With HSE06+D3(BJ), we obtain for rhombohedral CdZnS$_{2}$ (R3m) a calculated band gap of 2.36 eV.
Calculations on tetragonal AuReO$_{4}$ (I4$_{1}$/a) with DFT (r2SCAN) (remark: doubtful: it relaxed to a cell whose proportions differ from the given one's by over 8%) yield a calculated band gap of 1.45 eV.
With PBE0, we obtain for ZrSiO4 (P-3m1) a calculated band gap of 6.22 eV. Experimentally, ZrSiO4 (phase not stated) has a band gap of 6.5 eV.
Calculations on orthorhombic Cu$_{3}$Se$_{2}$ (Cmm2) ((001)-plane biaxial strain: -3.6%) with vdW-DF-C09 yield a calculated band gap of 0.00 eV.
With hybrid DFT (HSE06), we obtain for pyrochlore lutetium dititanate ((001)-plane biaxial strain: -3%) a calculated band gap of 3.89 eV.
Calculations on trigonal Al$_{2}$Cu (P-3m1) ((0001)-plane biaxial strain: -2%) with DFT (PBE) yield a calculated band gap of 0.00 eV. In the lab, unstrained Al2Cu (Al2Cu type, I4/mcm) shows a band gap of 0 eV (a metal, no gap).
Calculations on hexagonal Nb$_{2}$MoN$_{3}$ (P-6m2) (+3% [1-100] uniaxial strain) with DFT (PBE) yield a calculated band gap of 0.00 eV.
With B3LYP, we obtain for tetragonal scandium orthotantalate (P-4m2) a calculated band gap of 4.39 eV.